{"formula": "hydroxylated anatase TiO2(001), with 4.7 terminal OH per nm²", "case": "reaction O-H* + O-TiI3* → (O)2TiI2* + HI (later ligand exchange; following O-H* + TiI4 → O-TiI3* + HI; the grafted Ti is bonded to one O and one OH of the surface), 1.28 nm² cell", "xc": "r2SCAN+rVV10", "transition-state interatomic distance of the H–I bond made in the reaction [angstrom]": 2.05, "d(O–H) at the TS (bond cleaved) [angstrom]": 1.09, "d(Ti–I) at the TS (bond cleaved) [angstrom]": 3.85, "lower bound on the imaginary mode frequency at the first-order saddle point [cm^-1]": 20}